DFT results

CsOs2O6 (space group I41/amd), neutral Os interstitial, 36-atom cell
functional: r2SCAN
remark: doubtful: the average over energy may be far from the value at the Fermi level itself, and can even change the other way
density of electronic states g(E) within roughly 0.4 eV on either side of the Fermi level: 0.480 states/eV per atom

Si$_3$C (space group C2/m), B-for-C substitution ($\mathrm{B_{C}}$), doped with 25% boron
functional: rSCAN
density of electronic states g(E) within roughly 0.4 eV on either side of the Fermi level: 0.101 states/eV per atom

Si$_5$C$_3$ (space group Pm), neutral Si vacancy ($\mathrm{V_{Si}}$) (site 2 of 5), 32 atoms per supercell
functional: PBEsol+D3(BJ)
density of electronic states g(E) within roughly 0.4 eV on either side of the Fermi level: 0.193 states/eV per atom

rock-salt ZrN, Nb-for-Zr substitution ($\mathrm{Nb_{Zr}}$), doped with 25% niobium
functional: r2SCAN
density of electronic states g(E) within roughly 0.4 eV on either side of the Fermi level: 0.397 states/eV per atom

SrLiFeO3 (space group P2/m)
functional: PBEsol
density of electronic states g(E) within roughly 0.4 eV on either side of the Fermi level: 0.218 states/eV per atom
spin polarization ratio near the Fermi energy: -97.01 %
maximum local spin moment: 2.557 μ_B

Al$_5$Ni$_2$ (space group C2/m), neutral antisite Al on the Ni sublattice ($\mathrm{Al_{Ni}}$), 28 atoms per supercell
functional: PBEsol
density of electronic states g(E) within roughly 0.4 eV on either side of the Fermi level: 0.336 states/eV per atom

Ti3MoSi4 (space group Pmmm), neutral Mo-on-Ti antisite (site 3 of 3), under -1.5% of biaxial strain in the (010) plane (on the ordered crystal's own axes), 32-atom cell
functional: PBEsol
density of electronic states g(E) within roughly 0.4 eV on either side of the Fermi level: 0.631 states/eV per atom

GaRhTh (space group P-62m), Zr-for-Th substitution ($\mathrm{Zr_{Th}}$), doped with 16.7% zirconium
functional: r2SCAN+SOC
density of electronic states g(E) within roughly 0.4 eV on either side of the Fermi level: 0.624 states/eV per atom

HfSeTe (space group P3m1)
functional: optB88-vdW
density of electronic states g(E) within roughly 0.4 eV on either side of the Fermi level: 0.215 states/eV per atom

Pt$_2$Si (space group P31m)
functional: r2SCAN
density of electronic states g(E) within roughly 0.4 eV on either side of the Fermi level: 0.177 states/eV per atom

LaFeSi (space group P4/nmm)
functional: PBEsol
density of electronic states g(E) within roughly 0.4 eV on either side of the Fermi level: 0.869 states/eV per atom

MoN (space group P6$_3$/mmc), C-for-N substitution ($\mathrm{C_{N}}$), 1/16 substitution
functional: PBEsol
density of electronic states g(E) within roughly 0.4 eV on either side of the Fermi level: 0.387 states/eV per atom

GeSi9C4 (space group Cm), neutral C vacancy (site 4 of 4), 42-atom cell
functional: PBEsol
density of electronic states g(E) within roughly 0.4 eV on either side of the Fermi level: 0.163 states/eV per atom

r-Al$_2$Ti, Pb-for-Al substitution ($\mathrm{Pb_{Al}}$) (next to 6 Al and 6 Ti), 1/16 substitution
functional: PBE
density of electronic states g(E) within roughly 0.4 eV on either side of the Fermi level: 0.490 states/eV per atom

Ge$_6$SiC$_3$ (space group Cm)
functional: PBE
density of electronic states g(E) within roughly 0.4 eV on either side of the Fermi level: 0.075 states/eV per atom

Si$_2$CGe (space group R3m), neutral Ge vacancy ($\mathrm{V_{Ge}}$) (site 2 of 2), 32 atoms per supercell
functional: PBEsol
remark: doubtful: the average over energy may be far from the value at the Fermi level itself, and can even change the other way
density of electronic states g(E) within roughly 0.4 eV on either side of the Fermi level: 0.183 states/eV per atom